{"compound": "CH3C(O)2CC(CH2)O on the (111) surface of molybdenum", "method": "rev-vdW-DF2", "nearest surface Mo distance from adsorbate C [angstrom]": 2.16, "nearest surface Mo distance from adsorbate O [angstrom]": 1.99, "longest carbon-carbon bond length in the adsorbate [angstrom]": 1.53, "longest C-O bond length in the adsorbate [angstrom]": 1.47}